Calculated properties

Calculations on the reaction CH3OH* → CH3* + OH* on Ru(10-15) precovered with 2.4 Me-amd per nm² (1.69 nm² cell, Me-amd: N,N'-dimethylacetamidinate) with RPBE//rev-vdW-DF2 (remark: the clean surface was searched harder than the layer; the clean surface's cell may differ in width) yield a transition-state energy relative to that on the clean surface, both referenced to the gas phase of 0.70 eV.
With rev-vdW-DF2, we obtain for CH3CH(CH3)OH* → CH3CH(CH2)OH* + H* on Cp-precovered Mo(110) (2.3 Cp/nm²) (in-plane cell area 1.75 nm²) (remark: this method missed its lab check on clean surfaces' barriers; the clean surface's cell may differ in width) a transition-state energy relative to that on the clean surface, both referenced to the gas phase of 0.27 eV.